First-principles data

orthorhombic ordered InP0.875As0.125 [Fmm2, no. 42] was studied in GFN1-xTB (tight binding), where its θ_D^el equals 252.4 K.
orthorhombic In2AlSbAs2 [Imm2, no. 44] was studied in DFT-PBEsol, where its θ_D^el equals 248.7 K.